{"compound": "ζ′-Au5Sn", "system": "Fe_Au center (next to 9 Au and 3 Sn), 1/20 substitution", "method": "PET-OMat-S (machine-learned potential)", "energy of substitution [eV]": 0.80}
{"compound": "CuBC4N4", "space_group": "P-43m", "system": "Co substituting for Cu, 1 in 4", "method": "DFT-PBEsol", "energy of substitution [eV]": 0.89}